| formula | space group | system | method | remark | conduction band minimum below the vacuum level [eV] |
|---|---|---|---|---|---|
| PdPtAs4(001) slab | No. 14 | film thickness 6.0 Å | optB88-vdW | - | 4.96 |
| Li2HgSiSe4 | I-42m | (100) surface, 14.3 Å film | LDA | - | 4.21 |
| ilmenite magnesium titanium trioxide(10-11) slab | - | film thickness 16.7 Å | r2SCAN | - | 2.68 |
| YFBr2 | - | neutral F vacancy in a sheet, 36-atom cell | AM05 | - | 3.46 |
| BaScAgS2Se | Cmcm | (110) surface, 7.7 Å film | r2SCAN+rVV10 | - | 2.63 |
| HfSeTe | No. 6 | nanosheet, 2L | r2SCAN+D3(BJ) | - | 4.96 |
| Sr2MnO3F(100) slab | No. 129 | film thickness 3.8 Å | r2SCAN | not the ground state | 3.39 |
| Hf2Zr3Se10 | No. 12 | nanosheet, 2L | r2SCAN+D3(BJ) | - | 5.13 |
| BeHg5Te6(010) slab | No. 8 | film thickness 13.5 Å | SCAN | - | 4.45 |
| Ag2ZnSiO4 | I-4 | (100) surface, 9.9 Å film | MS0 | - | 5.18 |
| bismuth oxysulphide(100) slab | No. 58 | film thickness 3.8 Å | LDA | - | 3.82 |
| CsKNaP(10-10) slab | No. 164 | film thickness 9.0 Å | PBEsol | - | 1.79 |
| Pb4SSe3(100) slab | No. 11 | film thickness 8.6 Å | HSE06 | - | 3.23 |
| CsCuS(100) slab | No. 63 | film thickness 10.5 Å | WC | - | 1.14 |
| Ga2Si2O7(010) slab | No. 14 | film thickness 4.7 Å | LDA | - | 5.28 |
| Rb2NaNiF6 | Fm-3m | (110) surface, 5.9 Å film | PBEsol | - | 4.98 |
| CsRbPtC2(11-20) slab | No. 156 | film thickness 8.2 Å | LDA | - | 2.02 |
| lithium hexafluorostannate(001) slab | No. 136 | film thickness 9.2 Å | HSE06 | - | 2.56 |
| orthorhombic potassium cyanide(001) slab | No. 59 | film thickness 15.8 Å | N12-SX | - | 1.00 |
| Mg2SeTe(110) slab | No. 122 | film thickness 13.1 Å | HISS | - | 3.05 |
| Cd5S4Se | I-4 | (100) surface, 18.6 Å film | HSE06 | - | 4.78 |
| TiGeTe6 | No. 12 | nanosheet, 2L | HSE06+D3(BJ) | - | 4.23 |
| CaHSBr | P63mc | (11-20) surface, 10.8 Å film | PBEsol | - | 2.05 |
| Mg2Nb2O7 | C2/m | (010) surface, 4.4 Å film | PBEsol | - | 2.84 |
| Mo2SSe2Te | C2/m | sheet, 1 layer | HSEsol | doubtful | 3.35 |
| Cs2PbCl2Br2(100) slab | No. 139 | film thickness 11.2 Å | PBEsol | - | 2.43 |
| gallium(III) arsenate(110) slab | No. 20 | film thickness 15.0 Å | optPBE-vdW | - | 5.40 |
| In2HfSiO7 | Cm | (010) surface, 4.4 Å film | mBEEF | - | 4.07 |
| PdN2O6 | No. 14 | nanosheet, number of layers: 1 | rVV10 | - | 5.65 |
| CdHg2S3 | I-4m2 | (100) surface, 6.2 Å film | HSE06 | - | 4.23 |
| Ge2Si(101) slab | No. 141 | H-passivated thin film, t = 11.6 Å | PBEsol | - | 3.52 |
| MgPb2Se3(10-10) slab | No. 164 | film thickness 3.6 Å | r2SCAN | - | 3.63 |